With PET-MAD-S 1.6 (machine-learned potential), we obtain for ScZrSi2P2 [P4mm] a Hill-averaged shear modulus G$_H$ of 48.12 GPa, a polycrystalline Young's modulus (Hill) of 125.3 GPa, a C$_{11}$ of 227.5 GPa, a C$_{12}$ of 70.92 GPa, a C$_{13}$ of 64.24 GPa and a C$_{33}$ of 132.4 GPa.

With PET-OMAD-S (machine-learned potential), we obtain for InGaB$_2$As$_3$Sb [No. 8] a Hill-averaged shear modulus G$_H$ of 41.56 GPa, a polycrystalline Young's modulus (Hill) of 106.1 GPa, a maximum phonon frequency at Γ (simulation cell) of 596.1 cm-1, a mixing enthalpy with respect to Cm In$_2$B$_2$As$_3$Sb and Cm Ga$_2$B$_2$As$_3$Sb of 0.387 meV per atom, a ν (Hill average) of 0.277 and a Vickers hardness predicted by an empirical model of 6.275 GPa.

With SevenNet-l3i5 (machine-learned potential), we obtain for CsKPdI$_2$Cl$_2$ [No. 10] a Hill-averaged shear modulus G$_H$ of 4.87 GPa, a polycrystalline Young's modulus (Hill) of 12.62 GPa, a maximum phonon frequency at Γ (simulation cell) of 296.5 cm-1, a ν (Hill average) of 0.296, a longitudinal wave speed c$_L$ in a polycrystal of 2.164 km s⁻¹ and a transverse acoustic velocity v$_T$ in polycrystalline form of 1.164 km s⁻¹.

Calculations on Be$_3$Zn$_5$S$_7$Se [No. 156] with PET-MAD-S 1.6 (machine-learned potential) yield a Hill-averaged shear modulus G$_H$ of 40.68 GPa, a polycrystalline Young's modulus (Hill) of 104.2 GPa, a C$_{11}$ of 132.0 GPa, a C$_{12}$ of 55.56 GPa, a C$_{13}$ of 42.53 GPa and a C$_{33}$ of 169.3 GPa.

With PET-OMat-S (machine-learned potential), we obtain for aluminum nickel antimonide (AlNi$_4$Sb) [No. 216] a Hill-averaged shear modulus G$_H$ of 33.08 GPa, a polycrystalline Young's modulus (Hill) of 92.30 GPa, a C$_{11}$ of 170.4 GPa, a C$_{12}$ of 135.1 GPa, a C$_{44}$ of 50.25 GPa and a ν (Hill average) of 0.395.

With SevenNet-l3i5 (machine-learned potential), we obtain for Mo$_3$Ge$_2$Si$_4$ [No. 21] a Hill-averaged shear modulus G$_H$ of 58.66 GPa, a polycrystalline Young's modulus (Hill) of 160.0 GPa, a ν (Hill average) of 0.364, a longitudinal wave speed c$_L$ in a polycrystal of 6.233 km s⁻¹, a transverse acoustic velocity v$_T$ in polycrystalline form of 2.884 km s⁻¹ and a Debye characteristic temperature from elastic data of 398.7 K.

With DFT-PBEsol, we obtain for Rb$_2$K$_3$LiO$_2$Te [No. 25] a Hill-averaged shear modulus G$_H$ of 8.10 GPa, a polycrystalline Young's modulus (Hill) of 21.59 GPa, a ν (Hill average) of 0.333, a longitudinal wave speed c$_L$ in a polycrystal of 3.384 km s⁻¹ and a transverse acoustic velocity v$_T$ in polycrystalline form of 1.693 km s⁻¹.

Calculations on Zn2SnTe4 [I-4] with SevenNet-l3i5+D3(BJ) (machine-learned potential) yield a Hill-averaged shear modulus G$_H$ of 16.06 GPa, a polycrystalline Young's modulus (Hill) of 42.24 GPa, a C$_{11}$ of 49.71 GPa, a C$_{12}$ of 31.64 GPa, a C$_{13}$ of 32.14 GPa and a C$_{33}$ of 50.76 GPa.

Calculations on GaBiTe2 [R-3m] with PET-OMat-S (machine-learned potential) yield a Hill-averaged shear modulus G$_H$ of 19.47 GPa, a polycrystalline Young's modulus (Hill) of 47.20 GPa, a C$_{11}$ of 56.90 GPa, a C$_{12}$ of 13.06 GPa, a C$_{13}$ of 18.60 GPa and a C$_{33}$ of 35.39 GPa.

With vdW-DF-cx, we obtain for Sr2ZnAs2 [P3m1] a Hill-averaged shear modulus G$_H$ of 16.40 GPa, a polycrystalline Young's modulus (Hill) of 43.31 GPa, a C$_{11}$ of 80.29 GPa, a C$_{12}$ of 29.60 GPa, a C$_{13}$ of 23.14 GPa and a C$_{33}$ of 56.20 GPa.

Calculations on thallium tin cadmium telluride (Tl$_2$SnCd$_2$Te$_4$) [No. 12] with PET-OMAD-S (machine-learned potential) yield a Hill-averaged shear modulus G$_H$ of 13.30 GPa, a polycrystalline Young's modulus (Hill) of 33.74 GPa, a ν (Hill average) of 0.269, a longitudinal wave speed c$_L$ in a polycrystal of 2.390 km s⁻¹, a transverse acoustic velocity v$_T$ in polycrystalline form of 1.344 km s⁻¹ and a Debye characteristic temperature from elastic data of 140.8 K.

With MACE-MPA-0 (machine-learned potential), we obtain for Ag$_5$Cu intermetallic [No. 47] a Hill-averaged shear modulus G$_H$ of 24.39 GPa, a polycrystalline Young's modulus (Hill) of 66.93 GPa, a ν (Hill average) of 0.372, a longitudinal wave speed c$_L$ in a polycrystal of 3.502 km s⁻¹, a transverse acoustic velocity v$_T$ in polycrystalline form of 1.582 km s⁻¹ and a Debye characteristic temperature from elastic data of 206.1 K.

Calculations on LiCuGa$_2$Se$_3$S [No. 1] with SevenNet-0 (machine-learned potential) yield a Hill-averaged shear modulus G$_H$ of 18.63 GPa, a polycrystalline Young's modulus (Hill) of 49.21 GPa, a maximum phonon frequency at Γ (simulation cell) of 335.8 cm-1, a mixing enthalpy with respect to I$\bar{4}$ LiCuGa$_2$Se$_4$ and I$\bar{4}$ LiCuGa$_2$S$_4$ of 3.124 meV per atom, a ν (Hill average) of 0.321 and a longitudinal wave speed c$_L$ in a polycrystal of 3.977 km s⁻¹.

Calculations on Sc2InAl2GaN6 [Pm] with DFT-PBEsol yield a Hill-averaged shear modulus G$_H$ of 133.6 GPa, a polycrystalline Young's modulus (Hill) of 333.2 GPa, a maximum phonon frequency at Γ (simulation cell) of 690.0 cm-1, a mixing enthalpy with respect to Pm Sc$_2$InGa$_3$N$_6$ and Pm Sc$_2$InAl$_3$N$_6$ of 8.972 meV per atom, a ν (Hill average) of 0.247 and a longitudinal wave speed c$_L$ in a polycrystal of 8.414 km s⁻¹.

Calculations on K$_3$MoO$_3$F$_3$ [No. 146] with DFT-PBEsol yield a Hill-averaged shear modulus G$_H$ of 15.55 GPa, a polycrystalline Young's modulus (Hill) of 40.50 GPa, a C$_{11}$ of 62.97 GPa, a C$_{12}$ of 30.50 GPa and a C$_{13}$ of 24.00 GPa.

With rigid-ion Morse (force field), we obtain for ZrGe$_2$O$_6$ [No. 162] a Hill-averaged shear modulus G$_H$ of 150.5 GPa, a polycrystalline Young's modulus (Hill) of 379.8 GPa, a C$_{11}$ of 485.9 GPa, a C$_{12}$ of 173.4 GPa, a C$_{13}$ of 175.7 GPa and a C$_{33}$ of 385.2 GPa.

With DFT-PBEsol, we obtain for InAl$_2$As$_2$Bi [No. 6] a Hill-averaged shear modulus G$_H$ of 25.68 GPa, a polycrystalline Young's modulus (Hill) of 66.50 GPa, a ν (Hill average) of 0.295, a longitudinal wave speed c$_L$ in a polycrystal of 4.050 km s⁻¹, a transverse acoustic velocity v$_T$ in polycrystalline form of 2.185 km s⁻¹ and a Debye characteristic temperature from elastic data of 241.6 K.

Calculations on Zn$_5$S$_2$Te$_3$ [No. 44] with PET-OMat-S+D3(BJ) (machine-learned potential) yield a Hill-averaged shear modulus G$_H$ of 27.32 GPa, a polycrystalline Young's modulus (Hill) of 70.58 GPa, a ν (Hill average) of 0.292, a longitudinal wave speed c$_L$ in a polycrystal of 4.200 km s⁻¹, a transverse acoustic velocity v$_T$ in polycrystalline form of 2.277 km s⁻¹ and a Debye characteristic temperature from elastic data of 260.8 K.

With DFT-PBEsol, we obtain for Ba2LuFeO6 [Fm-3m] (remark: not the ground state) a Hill-averaged shear modulus G$_H$ of 88.75 GPa, a polycrystalline Young's modulus (Hill) of 223.5 GPa, a C$_{11}$ of 286.1 GPa, a C$_{12}$ of 88.90 GPa, a C$_{44}$ of 82.73 GPa and a largest single-site spin moment (m$_{max}$) of 2.229 μB.

Calculations on Sc$_4$Te$_5$S [No. 2] with PET-OMAD-S (machine-learned potential) yield a Hill-averaged shear modulus G$_H$ of 31.88 GPa, a polycrystalline Young's modulus (Hill) of 77.28 GPa, a maximum phonon frequency at Γ (simulation cell) of 269.5 cm-1, a mixing enthalpy with respect to C2/c Sc$_2$S$_3$ and C2/c Sc$_2$Te$_3$ of 18.7 meV per atom, a ν (Hill average) of 0.212 and a longitudinal wave speed c$_L$ in a polycrystal of 4.066 km s⁻¹.

Calculations on tungsten niobium carbide (WNb$_2$C$_3$) [No. 38] with PET-OMat-S (machine-learned potential) yield a Hill-averaged shear modulus G$_H$ of 156.2 GPa, a polycrystalline Young's modulus (Hill) of 400.8 GPa, a ν (Hill average) of 0.283, a longitudinal wave speed c$_L$ in a polycrystal of 7.218 km s⁻¹, a transverse acoustic velocity v$_T$ in polycrystalline form of 3.971 km s⁻¹ and a Debye characteristic temperature from elastic data of 586.6 K.

With DFT-r2SCAN, we obtain for iron antimonide (FeSb$_2$) [No. 58] a Hill-averaged shear modulus G$_H$ of 87.93 GPa, a polycrystalline Young's modulus (Hill) of 209.5 GPa, a ν (Hill average) of 0.191, a longitudinal wave speed c$_L$ in a polycrystal of 5.245 km s⁻¹, a transverse acoustic velocity v$_T$ in polycrystalline form of 3.240 km s⁻¹ and a Debye characteristic temperature from elastic data of 393.4 K. Measurements on FeSb2 (Pnnm) find a Debye temperature of 380 K (marcasite, from Mössbauer centre shift, Fe site, 57Fe Mössbauer).

With PET-OMat-S (machine-learned potential), we obtain for Zn$_4$TeS$_3$ [No. 186] a Hill-averaged shear modulus G$_H$ of 27.87 GPa, a polycrystalline Young's modulus (Hill) of 72.18 GPa, a C$_{11}$ of 96.73 GPa, a C$_{12}$ of 42.70 GPa, a C$_{13}$ of 32.50 GPa and a C$_{33}$ of 119.3 GPa.

Calculations on Ru$_4$S$_3$OCl$_4$ [No. 156] with r2SCAN+rVV10 (remark: doubtful) yield a Hill-averaged shear modulus G$_H$ of 20.57 GPa, a polycrystalline Young's modulus (Hill) of 53.56 GPa, a C$_{11}$ of 139.9 GPa, a C$_{12}$ of 66.43 GPa, a C$_{13}$ of 16.67 GPa and a C$_{33}$ of 36.52 GPa.

Calculations on gallium aluminum nitride (Ga$_4$AlN$_5$) [No. 82] with PET-OMAD-S (machine-learned potential) yield a Hill-averaged shear modulus G$_H$ of 102.5 GPa, a polycrystalline Young's modulus (Hill) of 259.1 GPa, a C$_{11}$ of 294.9 GPa, a C$_{12}$ of 111.3 GPa, a C$_{13}$ of 141.5 GPa and a C$_{33}$ of 265.3 GPa.

With PET-OMat-S (machine-learned potential), we obtain for Pd$_5$SiP [No. 123] a Hill-averaged shear modulus G$_H$ of 53.71 GPa, a polycrystalline Young's modulus (Hill) of 145.7 GPa, a C$_{11}$ of 218.4 GPa, a C$_{12}$ of 163.2 GPa, a C$_{13}$ of 129.2 GPa and a C$_{33}$ of 245.4 GPa.

With DFT-r2SCAN, we obtain for MgGeO3 [C2/m] a Hill-averaged shear modulus G$_H$ of 77.91 GPa, a polycrystalline Young's modulus (Hill) of 196.0 GPa, a ν (Hill average) of 0.258, a longitudinal wave speed c$_L$ in a polycrystal of 7.324 km s⁻¹ and a transverse acoustic velocity v$_T$ in polycrystalline form of 4.184 km s⁻¹. As measured, MgGeO3 (ilmenite structure, R-3) has a longitudinal speed of sound of 7.97 km/s (polycrystal) and a transverse speed of sound of 4.21 km/s (polycrystal).

Calculations on In4GaSb5 [I-4] with PET-MAD-S 1.6 (machine-learned potential) yield a Hill-averaged shear modulus G$_H$ of 22.17 GPa, a polycrystalline Young's modulus (Hill) of 56.91 GPa, a C$_{11}$ of 68.54 GPa, a C$_{12}$ of 28.80 GPa, a C$_{13}$ of 34.22 GPa and a C$_{33}$ of 63.01 GPa.

Calculations on ZrSiNbN$_3$ [No. 156] with MACE-MPA-0 (machine-learned potential) yield a Hill-averaged shear modulus G$_H$ of 122.1 GPa, a polycrystalline Young's modulus (Hill) of 319.6 GPa, a C$_{11}$ of 411.4 GPa, a C$_{12}$ of 214.3 GPa, a C$_{13}$ of 191.2 GPa and a C$_{33}$ of 503.2 GPa.

With MACE-MPA-0 (machine-learned potential), we obtain for Co$_9$CuPd$_2$ intermetallic [No. 71] a Hill-averaged shear modulus G$_H$ of 90.24 GPa, a polycrystalline Young's modulus (Hill) of 232.7 GPa, a maximum phonon frequency at Γ (simulation cell) of 228.2 cm-1, a mixing enthalpy with respect to I4/mmm Co$_3$Pd and I4/mmm Co$_3$Cu of 6.687 meV per atom, a ν (Hill average) of 0.289 and a longitudinal wave speed c$_L$ in a polycrystal of 5.696 km s⁻¹.

With SevenNet-l3i5 (machine-learned potential), we obtain for Tl3IBr2 [Immm] a Hill-averaged shear modulus G$_H$ of 4.68 GPa, a polycrystalline Young's modulus (Hill) of 13.00 GPa, a ν (Hill average) of 0.387, a longitudinal wave speed c$_L$ in a polycrystal of 2.038 km s⁻¹, a transverse acoustic velocity v$_T$ in polycrystalline form of 0.874 km s⁻¹ and a Debye characteristic temperature from elastic data of 85.55 K.

Calculations on Ag$_2$CuIn intermetallic [No. 47] with PET-OMat-S (machine-learned potential) (remark: doubtful) yield a Hill-averaged shear modulus G$_H$ of 22.90 GPa, a polycrystalline Young's modulus (Hill) of 63.26 GPa, a ν (Hill average) of 0.381, a longitudinal wave speed c$_L$ in a polycrystal of 3.570 km s⁻¹, a transverse acoustic velocity v$_T$ in polycrystalline form of 1.563 km s⁻¹ and a Debye characteristic temperature from elastic data of 202.6 K.